compound  symmetry  system  functional  remark  lattice thermal conductivity along the most conductive direction at room temperature from the Boltzmann transport equation with PBEsol [W/m-K]  directionally averaged isotopically pure lattice thermal conductivity κ_lat at room temperature from the Boltzmann transport equation with the PBEsol functional [W/m-K]  lattice thermal conductivity along the a axis at room temperature from the Boltzmann transport equation with the PBEsol functional [W/m-K]  PBEsol phonon thermal conductivity in the b direction at room temperature from Boltzmann transport theory [W/m-K]  c-axis lattice thermal conductivity at room temperature (BTE, PBEsol) [W/m-K]
Mg2ScCr3S8  R-3m  temperature: 300  PBEsol  without scattering by spins  11.81  11.75  11.57  11.57  11.81